Q: What does hybrid DFT (HSE06) give for ordered Cs1.5Rb0.5S (space group No. 115)?
A: The computed largest energy gap near the Fermi level is 2.772 eV and the computed energy of the lowest unoccupied state relative to the highest occupied state is 2.772 eV.

Task: estimate the DFT (r2SCAN) result for the (110) Fr2Ni3S4 surface (space group No. 69) (10.1 Å film).
Answer: maximum site-projected spin moment 0.727 μB

Task: estimate the PBEsol+DMFT result for the Ta_Zr defect in Fe3VZr2 (space group No. 166) (1 in 8).
Answer: largest paramagnetic-state d-shell local moment at long times 0.782 μB and largest instantaneous d-electron local moment 1.983 μB

Task: estimate the revTPSS result for Te substituting for Sb (next to 1 Mo, 1 P and 2 W) in WMoP2Sb2 (space group Cm) (25% Te).
Answer: electronic density of states near the Fermi level (within about 0.4 eV) 0.373 states/eV per atom

Q: What does hybrid DFT (HSE06) give for the Ga_Ni defect in CuAl2-type NiTa2 (space group No. 140) (1 in 8)?
A: The electronic density of states near the Fermi level (within about 0.4 eV) is 0.650 states/eV per atom.

Q: What does hybrid DFT (HSE06) give for the (110) surface of Bi3Te2Se2 (space group C2/m) (4.2 Å film)?
A: The electronic density of states near the Fermi level (within about 0.2 eV) is 0.555 states/eV per atom.

Task: estimate the OFR2 result for Bi substituting for In in In3Te4 (space group P-43m) (1 in 12).
Answer: substitution energy 0.72 eV

Q: What does hybrid DFT (HSE06) give for the (11-20) C2PSiZr4 surface (space group No. 187) (8.4 Å film) (remark: doubtful: it includes the strain energy of another functional's geometry)?
A: The γ_surf is 2.05 J/m2.

Task: estimate the DFT (PBEsol) result for the (110) Ta4TiW5 surface (space group No. 123) (6.8 Å film).
Answer: electronic density of states near the Fermi level (within about 0.2 eV) 0.996 states/eV per atom

Task: estimate the hybrid DFT (HSE06) result for the (100) CaInMg surface (space group No. 129) (8.9 Å film).
Answer: electronic density of states near the Fermi level (within about 0.2 eV) 0.411 states/eV per atom

Task: estimate the DFT (r2SCAN) result for the neutral Rh_i defect in Al6BaRh (space group No. 123) (32-atom cell).
Answer: electronic density of states near the Fermi level (within about 0.4 eV) 0.375 states/eV per atom

Task: estimate the DFT (PBEsol) result for Al6As3Ga2N4Sb (space group No. 8).
Answer: electronic density of states near the Fermi level (within about 0.4 eV) 0.234 states/eV per atom